{"formula": "Cs3NaMo2S8", "sg": "P-3m1", "xc": "r²SCAN+rVV10", "nearest neighbours (Mo–S) [Å]": 2.16, "nearest neighbours (Na–S) [Å]": 2.82, "nearest neighbours (Cs–S) [Å]": 3.48}
{"formula": "NbS", "sg": "Cm", "xc": "DFT-r2SCAN", "nearest neighbours (Nb–S) [Å]": 2.44}
{"formula": "Nb2Mn3Rh", "sg": "P63/mmc", "xc": "DFT-r2SCAN", "nearest neighbours (Mn–Mn) [Å]": 2.44, "nearest neighbours (Mn–Rh) [Å]": 2.53, "nearest neighbours (Nb–Mn) [Å]": 2.93}
{"formula": "BaNiCo2Cl8", "sg": "P-3", "xc": "r²SCAN+U", "nearest neighbours (Co–Cl) [Å]": 2.27, "nearest neighbours (Ni–Cl) [Å]": 2.40, "nearest neighbours (Ba–Cl) [Å]": 3.41}
{"formula": "K4HgBi2", "sg": "R-3m", "xc": "r²SCAN+rVV10", "nearest neighbours (Hg–Bi) [Å]": 2.74, "nearest neighbours (K–Bi) [Å]": 3.54}
{"formula": "NaLuFeO3", "sg": "Cmcm", "xc": "r²SCAN+U", "nearest neighbours (Fe–O) [Å]": 1.87, "nearest neighbours (Lu–O) [Å]": 2.18, "nearest neighbours (Na–O) [Å]": 2.42}
{"formula": "SrCrTeO6", "sg": "P312", "xc": "DFT-r2SCAN", "nearest neighbours (Cr–O) [Å]": 1.92, "nearest neighbours (Te–O) [Å]": 1.93, "nearest neighbours (Sr–O) [Å]": 2.54}
{"formula": "C12H13Br2OP", "sg": "Cc", "xc": "r²SCAN+rVV10", "nearest neighbours (C–H) [Å]": 1.08, "nearest neighbours (C–C) [Å]": 1.36, "nearest neighbours (P–O) [Å]": 1.48, "nearest neighbours (C–Br) [Å]": 2.00}
{"formula": "C14H36Cd2Cl8N6", "sg": "P-1", "xc": "r²SCAN+rVV10", "nearest neighbours (N–H) [Å]": 1.03, "nearest neighbours (H–C) [Å]": 1.09, "nearest neighbours (N–C) [Å]": 1.46, "nearest neighbours (H–Cl) [Å]": 2.20, "nearest neighbours (Cd–Cl) [Å]": 2.44}
{"formula": "ScBC", "sg": "P63/mmc", "xc": "DFT-r2SCAN", "nearest neighbours (B–C) [Å]": 1.68, "nearest neighbours (Sc–B) [Å]": 2.48}
{"formula": "Zn5Bi", "sg": "P6/mmm", "xc": "DFT-r2SCAN", "nearest neighbours (Zn–Zn) [Å]": 2.62, "nearest neighbours (Zn–Bi) [Å]": 3.12}
{"formula": "BaSi(BO3)2", "sg": "R-3", "xc": "DFT-r2SCAN", "nearest neighbours (B–O) [Å]": 1.37, "nearest neighbours (Si–O) [Å]": 1.79, "nearest neighbours (Ba–O) [Å]": 2.72}
{"formula": "NHS2O4Cl2", "sg": "P21/c", "xc": "r²SCAN+rVV10", "nearest neighbours (N–H) [Å]": 1.03, "nearest neighbours (S–O) [Å]": 1.42, "nearest neighbours (S–Cl) [Å]": 2.01}
{"formula": "Tl2InPaCl8", "sg": "P2/m", "xc": "r²SCAN+rVV10", "nearest neighbours (Pa–Cl) [Å]": 2.53, "nearest neighbours (Tl–Cl) [Å]": 2.90, "nearest neighbours (In–Cl) [Å]": 3.09}
{"formula": "C14H13NO6Zn", "sg": "P-1", "xc": "r²SCAN+rVV10", "nearest neighbours (H–O) [Å]": 0.96, "nearest neighbours (H–C) [Å]": 1.08, "nearest neighbours (C–O) [Å]": 1.24, "nearest neighbours (N–C) [Å]": 1.34, "nearest neighbours (C–C) [Å]": 1.38, "nearest neighbours (Zn–O) [Å]": 1.97}
{"formula": "LaRhIn4", "sg": "Pmma", "xc": "DFT-r2SCAN", "nearest neighbours (Rh–In) [Å]": 2.60, "nearest neighbours (La–Rh) [Å]": 3.07}
{"formula": "Na5SrTaP4", "sg": "Cc", "xc": "DFT-r2SCAN", "nearest neighbours (Ta–P) [Å]": 2.38, "nearest neighbours (Na–P) [Å]": 2.85, "nearest neighbours (Sr–P) [Å]": 3.01}
{"formula": "V2FeCoP2", "sg": "Pmc21", "xc": "DFT-r2SCAN", "nearest neighbours (Fe–P) [Å]": 2.19, "nearest neighbours (Co–P) [Å]": 2.20, "nearest neighbours (V–P) [Å]": 2.41}
{"formula": "Sc2IrGa3", "sg": "P63/mmc", "xc": "DFT-r2SCAN", "nearest neighbours (Ga–Ga) [Å]": 2.58, "nearest neighbours (Ir–Ga) [Å]": 2.60, "nearest neighbours (Sc–Ga) [Å]": 2.95}
{"formula": "SrLaAu2", "sg": "Amm2", "xc": "DFT-r2SCAN", "nearest neighbours (Au–Au) [Å]": 3.10, "nearest neighbours (Sr–Au) [Å]": 3.14, "nearest neighbours (La–Au) [Å]": 3.19}
{"formula": "Ti5NbBi2", "sg": "I4/mmm", "xc": "DFT-r2SCAN", "nearest neighbours (Ti–Nb) [Å]": 2.88, "nearest neighbours (Ti–Ti) [Å]": 2.88, "nearest neighbours (Ti–Bi) [Å]": 2.96}
{"formula": "RbAg2TeBr8", "sg": "P-1", "xc": "r²SCAN+rVV10", "nearest neighbours (Ag–Br) [Å]": 2.62, "nearest neighbours (Te–Br) [Å]": 2.70, "nearest neighbours (Rb–Br) [Å]": 3.38}
{"formula": "Sn2SiS4", "sg": "P21/c", "xc": "r²SCAN+rVV10", "nearest neighbours (Si–S) [Å]": 2.11, "nearest neighbours (Sn–S) [Å]": 2.64}
{"formula": "Pd2RhGe", "sg": "Fmmm", "xc": "DFT-r2SCAN", "nearest neighbours (Rh–Ge) [Å]": 2.43, "nearest neighbours (Pd–Ge) [Å]": 2.49}
{"formula": "SrAgAl2", "sg": "Cmcm", "xc": "DFT-r2SCAN", "nearest neighbours (Ag–Al) [Å]": 2.62, "nearest neighbours (Sr–Ag) [Å]": 3.23}
{"formula": "MnAl2Te4", "sg": "I-42m", "xc": "r²SCAN+rVV10", "nearest neighbours (Al–Te) [Å]": 2.64, "nearest neighbours (Mn–Te) [Å]": 2.72}
{"formula": "Ti3VW", "sg": "P-1", "xc": "DFT-r2SCAN", "nearest neighbours (V–W) [Å]": 2.61, "nearest neighbours (Ti–V) [Å]": 2.66, "nearest neighbours (Ti–W) [Å]": 2.69}
{"formula": "VAl", "sg": "Cmmm", "xc": "DFT-r2SCAN", "nearest neighbours (V–Al) [Å]": 2.67}
{"formula": "Hf3Ir2Zn", "sg": "Cmmm", "xc": "DFT-r2SCAN", "nearest neighbours (Hf–Ir) [Å]": 2.82, "nearest neighbours (Hf–Zn) [Å]": 2.84}
{"formula": "NbRhAuZn", "sg": "P4mm", "xc": "DFT-r2SCAN", "nearest neighbours (Rh–Zn) [Å]": 2.59, "nearest neighbours (Nb–Rh) [Å]": 2.73, "nearest neighbours (Au–Zn) [Å]": 2.75}
{"formula": "La2MoMnSi2C", "sg": "Cm", "xc": "DFT-r2SCAN", "nearest neighbours (Mo–C) [Å]": 1.92, "nearest neighbours (Mn–C) [Å]": 2.01, "nearest neighbours (Mn–Si) [Å]": 2.48, "nearest neighbours (La–C) [Å]": 2.76}
{"formula": "Ta2OCl8", "sg": "C2/m", "xc": "r²SCAN+rVV10", "nearest neighbours (Ta–O) [Å]": 1.90, "nearest neighbours (Ta–Cl) [Å]": 2.26}